Computed values

Within r2SCAN meta-GGA, N at a vacancy of Si near Si on Ti's site in pentatitanium trisilicide in P6₃/mcm (substituting one 4d Ti atom) (remark: probably only metastable against splitting into two defects) is found to have a displacement of the N atom from the nearest ideal Si lattice site of 0.83 angstrom.